{"compound": "H_i point defect near the interface of a-HfO2 on a-Al2O3", "system": "1.4 Å from interface 2 in a-Al2O3, bonded to 1 O for q = +1 and to 2 Hf for q = -1, E_F at the VBM of a-HfO2, relative to H2 molecules", "method": "HISS", "remark": "one site in one model; not checked against measurements", "formation energy of the +1 charge state [eV]": -3.34}
{"compound": "rock-salt Al0.67Sc0.33N doped with 8.33 at.% La (cation basis)", "system": "zero pressure, one Al28Sc16La4N48 SQS", "method": "r2SCAN", "remark": "the same calculation in r2SCAN+rVV10 missed its lab check", "energy referenced to the wurtzite polymorph [meV per formula unit]": 255.5}
{"compound": "Si", "system": "interstitial hydrogen (H_i), defect charge of -1", "method": "HSE06", "remark": "from a small supercell, whose images affect the defect strongly", "H–Si distance (8th to 10th nearest Si atoms) [angstrom]": 2.88, "bond-stretching force constant k between H and its 8th through 10th closest Si atoms [eV/Å²]": 0.1}
{"compound": "AlMe3 adsorbed on bare monoclinic HfO2(-111)", "system": "not dissociated, surface concentration 0.76E14 cm-2", "method": "ωB97M-V//r2SCAN+rVV10", "remark": "not checked against measurements", "adsorption energy with respect to half a free trimethylaluminum dimer [eV]": -1.93}
{"compound": "adsorbate-free Mo(110) surface", "system": "ordered monolayer of the phosphonic acid C18H39O3P (R-PO(OH)2 → RPO3* + H2, R = octadecyl), coverage 4.77 molecules nm⁻², 1 per surface cell", "method": "optB88-vdW on rev-vdW-DF2 geometries", "remark": "not checked against measurements", "reaction energy per molecule relative to the uncoated surface and gas-phase molecules (negative = favorable) [eV]": -5.39}
{"compound": "V_O near the a-Al2O3/a-In3GaZn2O8 interface", "system": "0.4 Å into the amorphous Al2O3 from interface 1, total charge 0, reaction: the O vacancy + H2 → 2 H on its cations", "method": "r2SCAN", "remark": "one path at one site in one model; may include a change elsewhere in the stack; only H's modes are counted; not checked against measurements", "ZPE correction to the forward barrier (H) [eV]": -0.134, "zero-point correction to the forward migration or reaction barrier for ²H [eV]": -0.095, "zero-point energy correction to the reverse barrier for hydrogen [eV]": -0.120, "change in reverse barrier height due to zero-point energy, D case [eV]": -0.085, "zero-point vibrational energy (ZPVE) correction to the energy of reaction, with H [eV]": -0.014, "ZPE correction to ΔE_rxn with D in place of H [eV]": -0.010}
{"compound": "amorphous indium gallium oxide with an atomic In:Ga ratio of 1:5", "system": "O atom (neighbours Ga at 1.89 Å (which has 4 O), In at 2.20 Å (5 O), In at 2.27 Å (6 O), In at 2.34 Å (6 O); 3.32 Å from the defect) at an O vacancy holding one H (charge 0; as H on metal; the missing O was bonded to 1 In and 2 Ga; nearest metals Ga at 1.9 Å, In at 2.1 Å, Ga at 2.1 Å, Ga at 3.1 Å and Ga at 3.6 Å)", "method": "r2SCAN", "remark": "a learned potential made the glass; this form is never the stable one in HSE06", "s-orbital spin population in the atom's PAW sphere [electrons]": 0.006, "p contribution to the atom's net spin in its projector augmented-wave (PAW) sphere [electrons]": 0.045}
{"compound": "hydroxyl-covered (0001) face of alpha-Al2O3 bearing 15.3 bridged OH groups per square nanometre", "system": "C atom (in CH3Al; bonded to 3 H and Al) of the adsorbed product of the step O-H* + O-AlMe2* → (O)2AlMe* + CH4 (earlier: AlMe3 monomer binds at O-H and loses Me as CH4), surface concentration Γ = 0.73 nm⁻²", "method": "r2SCAN ΔSCF on r2SCAN+rVV10 geometries", "remark": "its lab check passed, but had no case like this; the product may have lower forms", "binding energy E_b of the carbon 1s level with respect to the vacuum level of the surface without adsorbates (calibrated to one measured line) [eV]": 288.12}